First-principles data

O vacancy decorated with NH near the interface of amorphous HfO₂ on amorphous In₂O₃, a-HfO₂ side of interface 1, d = 1.0 Å by DFT (r2SCAN) (remark: one site in one model; the passivant doesn't stay bonded at the defect; the same calculation in HSE06 missed its lab check) → E(+1/0) − EV, with EV of amorphous In₂O₃ 0.83 eV